First-principles data

compound & symmetry & case & functional & remark & result \\
\hline
Ca3S2Se & P-3m1 & - & HSE06+BSE & - & real part of the complex refractive index at 589 nm with excitonic effects 2.469 \\
ordered Mg$_{0.75}$Hg$_{0.25}$S$_{0.25}$Se$_{0.75}$ & Amm2 & - & DFT-LDA & - & aggregate shear-wave velocity V$_S$ 1.762 km/s; Debye temperature Θ$_D$ from the average sound velocity 202.1 K \\
Mg2BeTe3 & Cc & - & DFT (PBEsol) & - & calculated electronic band gap 2.2 eV \\
Ag2HgSiSe4 & Pmn21 & - & r2SCAN meta-GGA & - & formation energy -0.3 eV/atom \\
ordered Ta$_{0.75}$Nb$_{0.25}$W$_{0.5}$Mo$_{0.5}$ & Pmm2 & - & DFT (PBEsol) & - & mean density of states in a window of roughly ±0.2 eV centred on E$_F$ 0.650 states/eV per atom; Voigt–Reuss–Hill shear modulus 85.12 GPa; VRH Young's modulus 229.5 GPa; VRH Poisson's ratio 0.348; longitudinal acoustic velocity (polycrystalline average) 4.910 km/s; aggregate shear-wave velocity V$_S$ 2.371 km/s \\
Cu$_4$SnIn & F$\bar{4}$3m & on the lattice of InNbCu4 & r2SCAN meta-GGA & without LO-TO splitting & highest optical phonon frequency at Γ 322 1/cm \\
AlMgAsO & Pca2$_1$ & - & DFT (PBEsol) & - & maximum zone-centre phonon frequency ω$_{max}$ of the modelled cell 592.3 1/cm; direction-averaged hole mass m$_h$ (harmonic mean) 0.915 m0 \\
ordered Cd$_{0.5}$Zn$_{0.5}$S & P3m1 & - & HLE16 & - & calculated electronic band gap 2.9 eV \\
In$_6$As$_5$Sb & Pmm2 & - & DFT (PBEsol) & without LO-TO splitting & highest optical phonon frequency at Γ 221 1/cm \\
ordered Rb$_{0.5}$K$_{2.5}$P & P3m1 & +0.75% biaxial strain in the (0001) plane & Hartree-Fock & - & energy relative to the unstrained structure 0.473 meV atom⁻¹; average in-plane stress (tensile positive) 0.251 GPa \\
CuMo$_2$ & I4/mmm & - & r2SCAN meta-GGA & - & density 9.734 g/cc; nearest-neighbor distance averaged over all atoms 2.663 angstrom; length of lattice vector a 3.240 angstrom; cell parameter along the c axis 8.303 angstrom; average of the 14 shortest interatomic distances from the Cu site 2.855 angstrom \\
GaSc$_2$C MAX phase & - & - & DFT (PBEsol) & - & atomic volume 17 A^3/atom \\
ZnRh$_2$Hf & P4/mmm & - & OFR2 & - & atomic volume 15 A^3/atom \\
Al7P2As3Sb2 & R3m & - & DFT (PBEsol) & without LO-TO splitting & highest optical phonon frequency at Γ 436 1/cm \\
In$_2$SSe$_2$ & I4$_1$md & - & r2SCAN meta-GGA & - & lowest optical phonon frequency at Γ (imaginary shown as negative) 35.75 1/cm; mean κ$_{lat}$ (T = 300 K) 1.626 W/(m·K); lattice thermal conductivity perpendicular to the c axis at room temperature 1.710 W/(m·K); isotropic average of the lattice thermal conductivity tensor at room temperature in the absence of isotopic disorder 1.631 W/(m·K) \\
Sr3VAsO8 & R3m & - & DFT (PBEsol) & without LO-TO splitting & highest optical phonon frequency at Γ 885 1/cm \\
SrCuGe3 & I4mm & - & MACE-MPA-0 (machine-learned potential) & - & Voigt–Reuss–Hill shear modulus 17.78 GPa; VRH Young's modulus 48.00 GPa; second-order elastic constant C$_{11}$ 71.16 GPa; second-order elastic constant C$_{12}$ 47.84 GPa; second-order elastic constant C$_{13}$ 40.72 GPa; second-order elastic constant C$_{33}$ 80.07 GPa \\
Ti2Ag2InGa & P-6m2 & - & SCAN & - & mean density of states in a window of roughly ±0.2 eV centred on E$_F$ 0.852 states/eV per atom \\
ordered PbSe$_{0.8}$Te$_{0.2}$ & R$\bar{3}$m & +2% biaxial strain in the (0001) plane & HISS+SOC & - & energy relative to the unstrained structure 5.392 meV atom⁻¹; average in-plane stress (tensile positive) 1.443 GPa \\
ordered AgGaS$_{1.5}$Te$_{0.5}$ & C2 & - & WC & - & electron effective mass 0.10 m0 \\
Ba$_4$SeSH$_4$ & Cmmm & - & DFT (PBEsol) & - & electron effective mass 0.47 m0 \\
Ag$_2$RbH$_3$ & Immm & - & r2SCAN+D4 & - & direction-averaged hole mass m$_h$ (harmonic mean) 0.446 m0 \\
ordered Ba$_{0.5}$Sr$_{0.5}$NiRuGe$_2$ & C222 & - & MACE-MPA-0 (machine-learned potential) & - & atomic volume 20 A^3/atom \\
MgScBa & Imma & - & LAK & - & atomic volume 36 A^3/atom \\